Computed values

the reaction cyclo[CCHCHCHCH]* + O* → cyclo[CCCHCHCH]* + OH* on Ru(10-11) by harmonic transition-state theory on r2SCAN+rVV10//rev-vdW-DF2 (remark: the same calculation in rev-vdW-DF2 missed its lab check on barriers) -> lg(k$_f$/s⁻¹) at 200 °C, site-normalised, unit coverages -3.0, lg(k$_f$/s⁻¹) at 300 °C, site-normalised, unit coverages -0.2, lg(k$_f$/s⁻¹) at 400 °C, site-normalised, unit coverages 1.8, common logarithm of the rate constant of the back reaction in s⁻¹ per site, at 300 °C and unit coverages 3.5
bond scission of adsorbed MoO$_2$Cl$_2$ that gives MoOCl$_2$* and O* on molybdenum (111) by harmonic transition-state theory on rev-vdW-DF2 (remark: this method missed its lab check on barriers; it probably has a faster way to split) -> log10(k$_f$/s⁻¹) at 200 °C 7.3, log10(k$_f$/s⁻¹) at 300 °C 8.3, log10(k$_f$/s⁻¹) at 400 °C 9.1, common logarithm of the rate constant of the back reaction in s⁻¹ per site, at 300 °C and unit coverages 6.4, base-10 logarithm of the reactive sticking coefficient at 300 °C 0.0